DFT results

DD-PBE0 on HSE06 geometries predicts that the La_Hf-W_Hf complex in m-hafnium dioxide (charge +2, spin 1/2, about C1 symmetry, nucleus: O with 3 Hf at 2.04 to 2.14 Å, 2.83 Å from the atom with the most spin) has an isotropic ¹⁷O hyperfine coupling a of -2.55 MHz, an axial ¹⁷O hyperfine coupling b (A∥ = a + 2b) of -2.96 MHz and a net spin on the atom (in its Voronoi cell) of 0.016 electrons. HSE06 hybrid DFT predicts that the Si_La-Sr_La complex in hexagonal lanthanum(III) oxide (charge +1, spin 1/2, about C1 symmetry, nucleus: La with 7 O at 2.33 to 2.69 Å, 2.61 Å from the atom with the most spin) (remark: a lower, rearranged state exists; the isotropic part lacks core polarization) has a principal ¹³⁹La hyperfine value (smallest in size) of -19.5 MHz, a principal ¹³⁹La hyperfine value (middle in size) of -19.6 MHz and a principal ¹³⁹La hyperfine value (largest in size) of 72.0 MHz. PBEsol at r2SCAN's lattice predicts that Mg on Ga's site next to Si on Ga's site in wurtzite GaN (P63mc) (charge 0, C1 symmetry) has a mean distance from Si to 4 N neighbours (for the defect's Si) of 1.785 Å. PBEsol ΔSCF on HSE06 geometries predicts that an O atom (bonded to 4 Hf at 2.08 to 2.20 Å; 2.7 Å from the defect's centre; 5.2 Å into the monoclinic HfO2 from the interface) at an O vacancy (charge -2; 5.9 Å into the monoclinic HfO2 from the interface) in a stack of m-HfO2(001) on a-SiO2 (remark: atoms' shifts narrowly missed their lab check; one small model of the interface) has a core-level O 1s binding-energy shift (relative to the same atom without the defect) of -0.47 eV, an initial-state part of the O 1s shift (relative to the same atom without the defect) of -0.32 eV and a final-state (screening) part of the O 1s shift (relative to the same atom without the defect) of -0.15 eV. HSE06 hybrid DFT gives substitutional gallium (Ga_Si) near the interface in an amorphous SiO2-on-InGaZnO4 stack, both layers amorphous (d = 0.3 Å from interface 2 into a-SiO2, local coordination 4 × O) (remark: one site in one model) a net spin moment (charge state -1) of 0.00 μB, a length of the Ga atom's shortest bond, to O (charge state -1) of 1.788 Å and an intrinsic atomic orbital (IAO) charge of the Ga atom (charge state -1) of 1.14 e. r2SCAN+rVV10 predicts that a surface Ti atom (bonded to 5 O, and to O of the adsorbate; 1.6 Å below the adsorbate-free surface's top heavy atom) beside the adsorbed product of the step O-Ti(C5Me5)(OMe)2* + H2O → O-Ti(C5Me5)(OH)(OMe)* + MeOH (earlier: Ti(C5Me5)(OMe)3 binds at O-H and loses OMe as MeOH) on hydroxylated anatase TiO2(001), with 4.7 terminal OH per nm² (coverage 0.78 per nm²) (remark: the real surface's full reconstruction is left out; the product may have lower forms) has a shortest bond length Ti-O of 1.89 Å, a longest bond length Ti-O of 2.04 Å and a bond length Ti-O (to the adsorbate) of 2.05 Å. PBEsol on HSE06 geometries gives Mg on Al's site next to Si on Al's site in alpha-Al2O3 (R-3c) (charge +1, spin 1/2, about C1 symmetry, nucleus: Al with 6 O at 1.83 to 2.05 Å, 2.05 Å from the atom with the most spin) (remark: the isotropic part lacks core polarization) an isotropic ²⁷Al hyperfine coupling a of -7.61 MHz and an axial ²⁷Al hyperfine coupling b (A∥ = a + 2b) of 0.40 MHz. r2SCAN + Landauer transport predicts that the CsCl-type RuAl Σ3 (111)[1-10] symmetric tilt boundary with Ag replacing Al (GB solute coverage = 1.62 atoms nm⁻²) (remark: this method missed its lab check on pure metals' clean boundaries; may not be converged) has a specific resistance added to the clean boundary's of -0.25 fΩ m², a specific resistance of 1.25 fΩ m², a mean electron reflection probability of 63.5 % and a Landauer conductance per area of 0.5067 ×10¹⁵ S/m². rev-vdW-DF2 gives H2 on the Ru(10-15) surface at a 2,4-dimethylpentadienyl precoverage of 1.8 nm⁻² (1.69 nm² cell, dmpd: 2,4-dimethylpentadienyl) (remark: this method missed its lab check on clean surfaces; an adsorbed state may be short-lived; it may split as it lands) an adsorption energy (negative if bound) of -0.55 eV. PBE0-D4//rev-vdW-DF2 gives the sublimation Ir2(cod)2Cl2(s) → Ir2(cod)2Cl2(g) (8-formula-unit primitive cell of the Pbca molecular solid) (remark: the same calculation in rev-vdW-DF2 missed its lab check on differences between like compounds) a static sublimation energy (no vibrations) of 128.1 kJ/mol, a sublimation enthalpy at 298 K (estimated as the static energy minus 2RT) of 123.1 kJ/mol and a D4 dispersion part of the static sublimation energy of 148.2 kJ/mol. r2SCAN on HSE06 geometries gives the Si_Al-Vac_Al complex in w-aluminium nitride (charge +1, spin 3/2, about C1 symmetry, nucleus: N with 3 Al at 1.87 to 1.89 Å, 3.52 Å from the atom with the most spin, mean of 2 alike) (remark: the ground state is unsure; in a test radical the isotropic part was over 25% off the all-electron value) an isotropic ¹⁴N hyperfine coupling a of 16.4 MHz and an axial ¹⁴N hyperfine coupling b (A∥ = a + 2b) of 12.1 MHz. DFT (PBEsol) predicts that the Σ11 (113)[1-10] symmetric tilt grain boundary in fluorite NiSi2 (elongated normal to the grain boundary at 0 K with transverse dimensions constrained, 42-site bicrystal of least width 3.8 Å, boundaries separated by 12 Å, 450 eV plane-wave cutoff, strain based on the clean bicrystal's length, positive values tensile) (remark: a rearranged structure's, as it has already given way in part) has a normal stress (at 13.5% strain) of 19.6 GPa and a normal stress (at 14.25% strain) of 20.2 GPa. r2SCAN-D4/SMD//B3LYP-D4 with no outer waters gives the aqueous conversion of [Hf(C6H4O2)2(H2O)3] (distorted pentagonal bipyramidal, singlet, ligand bound by 4 phenolic O) to [Hf(C6H4O2)(C6H5O2)(OH)(H2O)2] (pentagonal bipyramidal, singlet, ligand bound by 3 phenolic O and 1 phenolic OH, protonated at coordinated phenolic O) (balanced by liquid water; ligand, in any protonation state: catecholate) (remark: not checked against measurements) a standard Gibbs energy change at 25 °C of 6.5 kJ/mol. HSE06 hybrid DFT gives the S_As-Vac_As complex in zincblende gallium monoarsenide (at the lowest point of the migration energy curve) (remark: a rival form or path lies close; the same calculation in r2SCAN missed its lab check) a lowest principal value of the elastic dipole (positive if it expands the crystal) (charge -2, Fermi level at the valence band top) of -12.7 eV, a middle principal value of the elastic dipole (positive if it expands the crystal) (charge -2, Fermi level at the valence band top) of -1.9 eV and a highest principal value of the elastic dipole (positive if it expands the crystal) (charge -2, Fermi level at the valence band top) of 1.2 eV. r2SCAN+rVV10 gives a top Zr atom (originally bonded to 6 F; already out on the surface, 6.4 Å from its lattice site) carrying 1 acnac (the surface has 1 F fewer; acnac = 4-iminopent-2-en-2-olate) on fluorinated monoclinic ZrO2(-111), with 18.0 F per nm² (in a rebuilt form of the surface, 1.33 nm² cell) (remark: includes a rearrangement of the surface; the surface has many rebuilt forms, and lower ones may exist; the surface is metastable, as it has a lower form) a Bader charge of the Zr atom of 2.76 e, a total Bader charge of the ligands of -0.44 e, an outward displacement of the Zr atom of -0.36 Å, a length of the Zr atom's shortest bond to the surface of 2.13 Å and a number of the Zr atom's remaining bonds to the surface of 4. r2SCAN on HSE06 geometries gives the B_Si-C_N complex in sinoite (disilicon dinitride oxide) (charge -1, spin 1/2, about C1 symmetry, nucleus: Si with 1 O at 1.63 Å and 3 N at 1.70 to 1.74 Å, 4.2 Å from the atom with the most spin) a net spin on the atom (in its Voronoi cell) of 0.003 electrons. PBEsol ΔSCF on HSE06 geometries predicts that an In atom (bonded to 1 O at 2.07 Å and 2 P at 2.46 to 2.55 Å; 0.0 Å from the defect's centre; 0.9 Å into the InP from the interface) at an In dangling bond (backed by two P and one O) (charge +1; 0.9 Å into the InP from the interface) in a stack of Al2O3-covered, indium-terminated InP(001) (remark: atoms' shifts narrowly missed their lab check; one small model of the interface; includes a wider rearrangement of the stack) has a core-level In 3d binding-energy shift (relative to the mean line inside the InP without the defect) of 0.82 eV, an initial-state part of the In 3d shift (relative to the mean line inside the InP without the defect) of 0.66 eV and a final-state (screening) part of the In 3d shift (relative to the mean line inside the InP without the defect) of 0.16 eV. r2SCAN ΔSCF on HSE06 geometries predicts that an O atom (bonded to 1 Al at 1.77 Å and 2 In at 2.07 to 2.15 Å; 2.5 Å from the defect's centre; 2.0 Å into the amorphous In3GaZn2O8 from the interface) at an O vacancy with added S (charge +4; 1.3 Å into the amorphous In3GaZn2O8 from the interface) in a stack of amorphous Al2O3 film on amorphous In3GaZn2O8 (remark: atoms' shifts narrowly missed their lab check; one small model of the interface; includes a wider rearrangement of the stack; atoms move off their sites; the passivant doesn't stay bonded at the defect) has a core-level O 1s binding-energy shift (relative to the mean line inside the amorphous In3GaZn2O8 without the defect) of 1.19 eV. DD-PBE0 on HSE06 geometries predicts that Si on C's site next to interstitial O in 4H-SiC (P63mc) (4H polytype, charge -1, spin 1/2, on the hexagonal site of C, about Cs symmetry, nucleus: C with 4 Si at 1.86 to 1.89 Å, 3.28 Å from the atom with the most spin) (remark: this charge is never the stable one) has an isotropic ¹³C hyperfine coupling a of 27.2 MHz, an axial ¹³C hyperfine coupling b (A∥ = a + 2b) of 4.55 MHz and a net spin on the atom (in its Voronoi cell) of 0.046 electrons. PBEsol on HSE06 geometries gives C on Ge's site next to N on Ge's site in diamond-cubic Ge (Fd-3m) (at the measured lattice, charge 0, spin 1/2, about C3v symmetry, nucleus: Ge with 4 Ge at 2.44 to 2.45 Å, 6.4 Å from the atom with the most spin, mean of 3 alike) a net spin on the atom (in its Voronoi cell) of 0.010 electrons. r2SCAN+rVV10 predicts that the etch step (*CH2)SiF2(CH3) + HF(g) + NH3(g) → *CH3 + NH3(g) + SiF3(CH3)(g) (HF breaking the last Si-C back bond, with NH3 as the proton's relay) on α-cristobalite SiO2(101) with 4.9 single silanols per nm² (1.63 nm² cell) (remark: a proton is already shared or passed in the adsorbed state) has a zero-point correction to the co-adsorption energy of both molecules before reaction of 0.23 eV. r2SCAN+rVV10 gives the 6-cation-layer rutile (P42/mnm) GeO2(100) slab in vacuum (2×2 supercell, 3 HF adsorbed on each surface per 51 Å² cell) (remark: not checked against measurements; sensitive to the arrangement of H) an effective coordination number in cation layer 1 (counted from the face with the higher vacuum level) of 5.6, an effective coordination number in cation layer 2 (counted from the face with the higher vacuum level) of 6.0, an effective coordination number in cation layer 3 (counted from the face with the higher vacuum level) of 6.0, an effective coordination number in cation layer 4 (counted from the face with the higher vacuum level) of 6.0, an effective coordination number in cation layer 5 (counted from the face with the higher vacuum level) of 6.0 and an effective coordination number in cation layer 6 (counted from the face with the higher vacuum level) of 5.6. one-shot HSE06 on r2SCAN+rVV10 orbitals and geometries gives a freestanding (100)-oriented ZrO2 thin film 4 cation layers thick, cut from the ferroelectric orthorhombic Pca2_1 phase (top and bottom surfaces each with 2 adsorbed H2O per 26 Å² cell, polar direction c) (remark: the same calculation in r2SCAN+rVV10 missed its lab check; the bare film is only metastable) an energy change from the bare film (per H2O taken up, negative if favorable) of -1.416 eV. optB88-vdW//rev-vdW-DF2 predicts that the elementary step RuCl4(ads) → RuCl3(ads) + Cl(ads) on CsCl-structured RuSi(110) terminated by both Ru and Si, at N(CH3)2 precoverage of 4.1 nm⁻² (supercell area of 0.97 nm²) (remark: the same calculation in rev-vdW-DF2 missed its lab check on clean surfaces' barriers; the surface itself rearranges; the layer rearranges into a higher form than its reference, and a lower one may exist; an adsorbed state may be short-lived; the saddle has no imaginary mode on a rigid slab) has an activation barrier from the adsorbed reactant of 0.55 eV. PBEsol ΔSCF on r2SCAN+rVV10 geometries predicts that a Si atom (in H2ISi; bonded to 2 H and I, and to F of the surface) of reacted SiH2I2 (split into FH2ISi (with F from the slab, with no bond to the surface) and I (on Si)) on Si(100)-(2×1), with one F on each dimer atom (coverage 0.85 per nm²) (remark: not checked against measurements; other products may be lower) has a core-level Si 2p3/2 binding-energy shift (relative to Si bonded to 2 H and 2 I in gaseous SiH2I2) of -0.18 eV. r2SCAN meta-GGA gives a Zn atom (bonded to 4 O; 3.82 Å from the defect) at interstitial H (charge -1; as a hydroxyl; nearest metals Ga at 2.3 Å, Zn at 2.5 Å, Zn at 3.0 Å, In at 3.2 Å and Zn at 3.4 Å) in a-InGaZnO (In:Ga:Zn = 1:3:2) (remark: not checked against measurements; a learned potential made the glass; metals trap two of the electrons, and in HSE06 such forms are almost never as stable as charge +1; without the cell's charged background, about 0.2 eV higher per unit of positive charge; with the core hole its sign may differ) an initial-state Zn 1s binding-energy shift (relative to its element's mean in the defect-free film) of 0.00 eV and an initial-state Zn 1s binding-energy shift (relative to the same atom without the defect) of 0.10 eV. RPBE on rescaled r2SCAN geometries predicts that a free-standing (111) nanofilm (thickness 0.39 nm) of TaC (tantalum(IV) carbide) (Fm-3m) (3 atomic layers, Ta-terminated on both sides, T = 300 K, transport along [1-21]) (remark: not checked against measurements) has a ballistic conductance per width (Fermi level shifted by -0.2 eV) of 6.44 G₀/nm, a ballistic conductance per width (Fermi level shifted by -0.1 eV) of 5.14 G₀/nm, a ballistic conductance per width (Fermi level shifted by +0.1 eV) of 4.08 G₀/nm and a ballistic conductance per width (Fermi level shifted by +0.2 eV) of 4.42 G₀/nm. r2SCAN+rVV10 gives an isolated slab with 6 metal-atom layers built from bulk P21/c ZrO2 in the (-111) orientation (2 H2O per side, doping 2 Y_Zr and 1 V_O per 44 Å² cell, dopants in the cation layer under the surface one) (remark: this method missed its lab check) a segregation energy from the film's middle (negative if favorable) of -0.209 eV per Y. DFT-LDA gives polar orthorhombic (Pca21) Hf0.25Zr0.75O2 with Gd on 6.25% of the cation sites and compensating vacancies on 1.56% of the O sites (stress-free, one quasi-random Zr23Hf7Gd2O63 cell, uniform polarization reversal with the polar and spacer layers swapping roles) (remark: not checked against measurements) a switching barrier of 33.7 meV per formula unit, an energy of the reversed state relative to the start, with the dopants left in place of 18.5 meV per formula unit and a spontaneous polarization (half the charge switched along c) of 50.3 μC/cm². r2SCAN-D4/SMD//B3LYP-D4 predicts that the rupture of the Si–N bond of Si(NHSiH3)F2-NHSiH3 (a molecular model of silicon nitride) by the OH⁻ anion together with the N(CH3)4⁺ cation in water (3 extra explicit H2O, [preassociated etchant] = 1 M, associative mechanism) (remark: this method missed its lab check) has a Gibbs energy of the reactant complex relative to the separated reactants (25 °C) of 17.8 kJ/mol, a Gibbs energy of the first intermediate relative to the separated reactants (adduct, 25 °C) of -52.0 kJ/mol, a Gibbs energy of the second transition state relative to the separated reactants (H transfer, 25 °C) of -11.4 kJ/mol, a Gibbs energy of the second intermediate relative to the separated reactants (adduct, 25 °C) of -10.6 kJ/mol and a Gibbs energy of the product complex relative to the separated reactants (25 °C) of -79.0 kJ/mol. LAK on r2SCAN geometries gives an In atom (neighbours O at 2.07, 2.08, 2.10, 2.20 and 2.26 Å; nearest metal Zn at 2.91 Å; 4.96 Å from the defect) at an O vacancy holding one H (charge 0; as H on metal; the missing O was bonded to 1 In and 3 Zn; nearest metals Zn at 1.9 Å, Zn at 2.1 Å, Zn at 2.3 Å, In at 2.5 Å and Ga at 3.7 Å) in amorphous phase of InGaZnO4 (270 K/ps quench) (remark: a learned potential made the glass; the structure isn't a minimum in HSE06; this form is never the stable one in HSE06) a net s spin on the atom (in its PAW sphere) of 0.003 electrons, a net p spin on the atom (in its PAW sphere) of 0.006 electrons and a net d spin on the atom (in its PAW sphere) of 0.002 electrons. RPBE//rev-vdW-DF2 predicts that SiCl2CH3 adsorbed on Ni/Si-terminated NiSi(010) (axes b < a < c) (remark: the same calculation in rev-vdW-DF2 missed its lab check) has a formation energy (against CH4(g), SiH4(g), HCl(g) and H2(g)) of -1.37 eV.